compound & space group & case & functional & remark & result \\
\hline
Ga$_3$Al$_2$P$_4$As & R3m, #160 & +1.5% biaxial strain in the (0001) plane, other dimensions held & r²SCAN & - & hole mass (harmonic mean over directions) 0.256 m_e \\
Y$_2$TaNbN$_4$O$_2$ & Pm, #6 & - & LDA & - & hole mass (harmonic mean over directions) 0.913 m_e \\
Cs$_2$Na$_3$Br$_5$ & C2/m, #12 & - & r²SCAN & doubtful & hole mass (harmonic mean over directions) 1.576 m_e \\
RhSi4O10 & P4/ncc & - & rVV10 & - & hole mass (harmonic mean over directions) 3.012 m_e; largest spin moment on one atom 1.481 μB \\
Pb4SSe2Te & C2/m & - & rev-vdW-DF2 & doubtful & hole mass (harmonic mean over directions) 0.119 m_e \\
AgRbSn$_2$O$_3$ & R-3m, #166 & - & rSCAN & - & hole mass (harmonic mean over directions) 0.251 m_e \\
CsRbMgI4 & Cmcm & - & GGA-PBEsol & doubtful & hole mass (harmonic mean over directions) 1.067 m_e \\
HfZr$_2$SiC$_4$ & P3m1, #156 & at 5 GPa & r²SCAN & doubtful & hole mass (harmonic mean over directions) 1.149 m_e \\